| Crystal | Space group | Functional | Remark | Total magnetic moment per atom [μB per atom] |
|---|---|---|---|---|
| SrSnS3 | Pnma | r²SCAN+rVV10 | - | 0.00 |
| La2CuO4 | Cmce | r²SCAN+rVV10 | - | 0.00 |
| Zn16HfTi7O32 | C2 | r²SCANh | - | 0.00 |
| Ag2HgSiS4 | I-42m | r2SCAN | - | 0.00 |
| HfMnFe4 | F-43m | r2SCAN | - | 1.92 |
| praseodymium orthotantalate | P2_1/c | r²SCAN+rVV10 | 4f moments left out | 0.00 |
| LaMnN2 | Pmmn | r2SCAN | - | 0.00 |
| CaLaIr4Ga4 | P4/mmm | r2SCAN | - | 0.00 |
| coloradoite (mercury telluride) | - | r²SCAN+rVV10 | - | 0.00 |
| Cu2SnSeS2 | Cmc2_1 | HSE06 | - | 0.00 |
| Fe4Al3Si | P-1 | r2SCAN | - | 0.00 |
| Lu(SeO3)Cl | Pnma | HSE06 | - | 0.00 |
| Co(H2PO2)Cl·H2O | Pbca | r²SCAN+rVV10 | - | 0.00 |
| Pb27RhTi2O33 | P1 | r²SCAN+rVV10 | the magnetic order is undecided | 0.02 |
| Ag8Cu8Zn8Sn7TcSe32 | C2 | r²SCAN+rVV10 | the magnetic order is undecided | 0.00 |
| LiNbO3-type LiReO3 | - | r²SCAN+rVV10 | - | 0.00 |
| calcium hafnate | I4/mcm | HSE06 | - | 0.00 |
| Mg8Cd7ZnTe4Se12 | P1 | HSEsol | - | 0.00 |
| CaPd3Ge2 | C2/m | r2SCAN | - | 0.00 |
| Ba2TeF2 | I4/mmm | r²SCAN+rVV10 | - | 0.00 |
| Ti4TcMn | Pmmn | r2SCAN | - | 0.00 |
| rubidium diuranate | P2_1/c | r2SCAN | - | 0.00 |
| PrBi7Zr6O24 | P1 | r2SCAN | 4f moments left out | 0.00 |
| In3CrF6 | R-3 | r²SCAN+U | the magnetic order is undecided | 0.30 |